1. Ti2TlC [P63/mmc], N substituting for C, 1 in 8: GGA-PBEsol ΔE_sub -2.06 eV
2. CaMg4Ag2 [P42/mnm], (001) surface, 6.8 Å film: r²SCAN-L work function Φ 3.48 eV
3. triclinic As1 Bi1 Mn1 O5 [P1̄, No. 2]: PBEsol+DMFT largest local d moment surviving at long times in the paramagnet 4.851 μB, largest unscreened (instantaneous) d-shell local moment 4.866 μB
4. Mo1 Pd3 Pt3, (0001)-cut slab, thickness ≈ 9 Å, indices referred to the ordered cell, Ni substituted for the outermost Pd: GGA-PBEsol density of electronic states g(E) within roughly 0.2 eV on either side of the Fermi level 1.173 states/eV per atom
5. tetragonal Cu4 Ni1 Pt2 Rh1 [I4/mmm, No. 139]: MACE-MPA-0 (machine-learned potential) elastic-constant Debye temperature T_D 315.4 K
6. monoclinic In1 N1 Ti4 [P2₁/m, No. 11], In-site Pb, 1-in-4 replacement: BEEF-vdW (remark: doubtful: it includes the strain energy of another functional's geometry) ΔE_sub 0.64 eV
7. trigonal C1 N3 Nb2 Ta2(112̄0) [P3̄m1, No. 164], slab thickness = 4.6 Å: r²SCAN+SOC (remark: doubtful: it includes the strain energy of another functional's geometry) surface energy 2.64 J/m^2
8. tetragonal Ga3 Rh4 Sn1 Sr2 [P4̄m2, No. 115], neutral Sn antisite on the Rh site (site 1 of 3), 30-atom host supercell, chemical potentials taken from the elemental phases: GGA-PBEsol defect formation energy 1.22 eV
9. tetragonal Nb2 Rh1(101) [I4/mcm, No. 140], slab thickness = 6.0 Å: r²SCAN calculated VBM–CBM gap 0.00 eV
10. tetragonal Ga3 Rh1(100) [P4₂/mnm, No. 136], slab thickness = 16.2 Å: N12 density of electronic states g(E) within roughly 0.2 eV on either side of the Fermi level 0.337 states/eV per atom
11. C15 TiCo₂: optB86b-vdW density of electronic states g(E) within roughly 0.4 eV on either side of the Fermi level 1.421 states/eV per atom
12. tetragonal Hf1 P2 Sc2(101) [P4/mbm, No. 127], slab thickness = 12.7 Å: HSE work function Φ 3.66 eV
13. tetragonal La4 Ni1 Pd1(101) [P4/mcc, No. 124], slab thickness = 7.1 Å: HSE calculated VBM–CBM gap 0.00 eV
14. orthorhombic Hf2 Ir1 O8 Ti1 [Cmm2, No. 35]: HSE (remark: doubtful) calculated VBM–CBM gap 1.10 eV
15. tetragonal Cu3 Sc2 [I4/mmm, No. 139]: HISS mean atomic volume 16.2 Å^3/atom
16. Cs2GeSe4 [C2/m], Ba substituting for Cs (site 2 of 2), 1 in 12: GGA-PBEsol calculated largest energy gap near the Fermi level 1.222 eV, calculated HOMO-LUMO gap 0.000 eV
17. tetragonal Ru4 Sc3 V1(110) [P4/mmm, No. 123], slab thickness = 8.8 Å: r²SCAN density of electronic states g(E) within roughly 0.2 eV on either side of the Fermi level 0.777 states/eV per atom
18. TiCr2 [Fd-3m], Zr substituting for Cr, 1 in 16: r²SCAN+rVV10 ΔE_sub 1.72 eV
19. alpha-CuI₂O₆, Cu-site Mn, 1-in-4 replacement: HSE calculated HOMO-LUMO gap 2.155 eV, total spin magnetic moment of the cell 8 μB, max. atomic spin moment m_s 4.565 μB
20. hexagonal Bi2 O6 Sr1 [P6₃/mcm, No. 193], neutral Li in an interstitial position, 36-atom host supercell, chemical potentials taken from the elemental phases: optB86b-vdW (remark: doubtful: it includes the strain energy of another functional's geometry) defect formation energy -2.77 eV
21. BaMg2Zn2Ge2 [R-3m], Sb substituting for Ge, 1 in 8: SOGGA (remark: doubtful: it includes the strain energy of another functional's geometry) ΔE_sub 0.05 eV
22. monoclinic Hf5 N5 Zr1 [C2/m, No. 12], neutral O in an interstitial position, 44-atom supercell: r²SCAN density of electronic states g(E) within roughly 0.4 eV on either side of the Fermi level 0.329 states/eV per atom
23. cubic Bi1 Cu3 O4 [Pm3̄n, No. 223], O-site Cl, 1-in-16 replacement: SOGGA11 density of electronic states g(E) within roughly 0.4 eV on either side of the Fermi level 0.446 states/eV per atom
24. Ta2VFe3 [R-3m], Zr substituting for V, 1 in 4: SOGGA (remark: doubtful: it includes the strain energy of another functional's geometry) ΔE_sub 1.55 eV